Calculations on Ir₂BaBP (space group I4mm, no. 107) with GGA-PBEsol (remark: without LO-TO splitting) yield a top optical phonon of 509 cm-1. Calculations on Ba2Au (space group P-3m1) with HISS+SOC (remark: without LO-TO splitting) yield a top optical phonon of 84 cm-1.